Calculated properties

- Ca4SbAsO (space group I4mm): HSE06 with spin-orbit coupling difference between the minimum direct gap and the fundamental gap (HSE06+SOC) 0.24 eV, HSE06 VBM valley splitting 0.000 meV, HSE06 Rashba fraction of the CBM spin texture 0.00 %, Rashba contribution to the spin texture at the valence band edge (HSE06) 0.00 %
- Rb2Fe2TiMo6O24 (space group P-1): r2SCAN+U theoretical band gap Eg 2.94 eV
- V2O3 (space group Ibca): r2SCAN+U (remark: the magnetic order is undecided) maximum atomic magnetic moment μ_max 1.54 μB, magnetisation μ0M 0.00 T, magnetic energy difference ΔE = E_other − EFM (lowest-energy other order) -3 meV per magnetic atom; vs experiment: V2O3 (monoclinic, C2/c): ordered moment = 1.2 μB (for V, neutron diffraction)
- Pt2CuSi4 (space group R-3m): DFT-r2SCAN total magnetic moment per atom 0.00 μB/atom
- double perovskite Ba2NiMoO6, temperature: 300: DFT-HSE06 fraction of the scattering of heat-carrying phonons arising from four-phonon (4ph) processes in an HSE06 Boltzmann transport calculation at 300 K 8.0 %, thermal-conductivity-weighted median phonon mean free path at 300 K from HSE06 BTE calculations 29.3 nm
- RbSrNb2O6 (space group P4/mmm): r2SCAN+rVV10 total magnetic moment per atom 0.00 μB/atom
- post-perovskite NaIrO3: Ziman's formula (on r2SCAN's electron-phonon coupling, with PBEsol's spin-orbit correction) temperature coefficient of the phonon-limited resistivity at 300 K (r2SCAN, with any spin-orbit correction) 0.482 % per K
- Ca2GeO4 (space group Imma), temperature: 300, mass of: Ca, mass: 24.3: Boltzmann equation in r2SCAN, with Ca's mass set to 24.3 wave-like tunneling fraction of the lattice thermal conductivity at 300 K from the Boltzmann transport equation in r2SCAN with the mass of one element altered 8.80 %, four-phonon contribution to the total scattering rate of heat-carrying phonons at 300 K with one element's mass modified (BTE, r2SCAN) 3.2 %, phonon MFP at 50% κL accumulation at 300 K from the r2SCAN BTE with the atomic mass of one element modified 46.4 nm, κL along a at 300 K (BTE, r2SCAN, one element's mass modified) 10.11 W m⁻¹ K⁻¹, b-axis lattice thermal conductivity at 300 K (BTE, r2SCAN) with the atomic mass of one element changed 7.59 W m⁻¹ K⁻¹, κL along c at 300 K (r2SCAN BTE, mass of one atomic species changed) 7.33 W m⁻¹ K⁻¹